{"formula": "solid Ga2(tBu)2(NEtMe)2Cl2", "case": "molecular crystal, space group P-421c, 4 formula units per primitive cell, hypothetical packing copied from the Al analogue", "xc": "rev-vdW-DF2", "mean Ga-Cl bond length [Å]": 2.228, "mean Ga-C bond length [Å]": 2.002, "mean Ga-N bond length [Å]": 2.032, "shortest intermolecular Cl-H contact [Å]": 2.84, "shortest intermolecular H-H contact [Å]": 2.25, "shortest intermolecular Cl-C contact [Å]": 3.46}
{"formula": "Ga2Cl4H2(s)", "case": "molecular crystal, space group C2/c, 2 formula units per primitive cell", "xc": "rev-vdW-DF2", "mean Ga-Cl bond length [Å]": 2.296, "shortest intermolecular Cl-Cl contact [Å]": 3.59, "shortest intermolecular H-H contact [Å]": 2.43, "shortest intermolecular Cl-H contact [Å]": 3.09, "shortest intermolecular Ga-Cl contact [Å]": 3.25}
{"formula": "solid Ga(thf)Cl3", "case": "molecular crystal, space group P21/m, 2 formula units per primitive cell", "xc": "rev-vdW-DF2", "mean Ga-Cl bond length [Å]": 2.166, "mean Ga-O bond length [Å]": 1.968, "shortest intermolecular Cl-H contact [Å]": 2.83, "shortest intermolecular Cl-O contact [Å]": 3.18, "shortest intermolecular C-H contact [Å]": 3.09, "shortest intermolecular Ga-C contact [Å]": 3.99}